Simulation summary

At the r2SCAN meta-GGA level, triclinic Pb6B10O21 (No. 2) shows a bulk modulus of 43 GPa.
At the r2SCAN meta-GGA level, rhombohedral Mg2Zr2Pd3 intermetallic (No. 160) shows an elastic constant (C11) of 170 GPa, an elastic constant (C12) of 84.7 GPa, an elastic constant (C13) of 78.9 GPa, an elastic constant (C33) of 162 GPa, an elastic constant (C44) of 45.0 GPa and an elastic constant (C14) of 0.4 GPa.